{"compound": "aluminium antimonide", "system": "N_Sb center, q = -1, spin S = 1/2", "method": "GGA-PBEsol", "remark": "its small supercell probably lowers the symmetry", "on-site force constant of N along the softest direction [eV/Å²]": 8.1, "N self-force constant in the principal direction of intermediate stiffness [eV/Å²]": 9.1, "maximum principal value of the onsite force-constant tensor Φii of the nitrogen atom [eV/Å²]": 9.2}